Simulation summary

[BLYP] Cd6SeSTe4 in P3: energy relative to the composition-weighted average of Cd3SeTe2 and Cd3STe2 in their P31m forms = -0.412 meV atom⁻¹